## monoclinic ordered Cs₀.₂₅Rb₀.₂₅K₀.₅I (space group P2/m)
HSE06 results
computed band-gap energy: 4.8 eV

## orthorhombic Al₃Cl₄O₄V (space group Fmm2), using the Sc₃VO₄Cl₄ cell parameters
r²SCAN0 results
computed band-gap energy: 4.6 eV